Calculated properties

β-Si3N4 (space group P63/m), (0001) surface, 4.4 Å film by PBE+D3(BJ) → CBM depth below vacuum 4.68 eV [lab value: Si3N4 (amorphous): electron affinity = 2 eV]
(101̄0) wurtzite zinc sulfide surface (space group P6₃mc), t_film = 10.0 Å by HSE06@PBE → CBM depth below vacuum 3.48 eV [lab value: ZnS (cubic, F-43m): electron affinity = 3.9 eV (298 K)]
hafnium diselenide (HfSe₂) (space group P2₁/c), (0 0 1) face, t_film = 6.6 Å by HSE06@PBE → CBM depth below vacuum 4.32 eV
indium monotelluride (InTe) (space group R3m), sheet, 3-layer-thick film by r²SCAN+D3(BJ) (remark: doubtful) → CBM depth below vacuum 4.12 eV